Simulation summary

Ni_Si in zinc-blende SiC (3C polytype, charge 0, spin 1, about Cs symmetry, nucleus: Si with 4 C at 1.88 to 1.90 Å, 3.09 Å from the atom with the most spin) was studied in PBEsol on HSE06 geometries, where its local spin population from Voronoi analysis equals 0.007 electrons.